## Ag4SrP2 (R-3m)
r²SCAN results
mass per unit volume: 6.939 g/cm^3
mean nearest-neighbour distance: 2.693 Å
unit cell dimension a: 4.474 Å
c lattice constant: 24.07 Å
⟨dNN⟩ (P site, 4-fold coordination): 2.609 Å

## AgNiBa2As2 (No. 187)
r²SCAN results
remark: doubtful
basal-plane ρe-ph at 300 K: 26.32 μΩ·cm
e-ph resistivity at 300 K (I ∥ c): 7144 μΩ·cm
electron-phonon coupling strength λ: 0.436
electronic mean free path at T = 300 K: 10.98 nm

## SnTiBa2O6 (No. 225), external pressure of 3 GPa
CAM-B3LYP results
computed energy gap: 7.96 eV

## Ga2Al2AsBi3 (P3m1)
r²SCAN results
remark: doubtful; metallic, and in good metals electrons carry most of the heat; the lattice part leaves out scattering by electrons, so may be too high
κph ∥ c at 300 K: 7.784 W/m-K